First-principles data

[mBEEF] ZrMoSi₂C₄ (space group P3m1), ordered P3m1 structure with 10% unlike-atom pairs (remark: doubtful: the average over energy may be far from the value at the Fermi level itself, and can even change the other way): density of states within about 0.4 eV of the Fermi energy = 0.264 states/eV per atom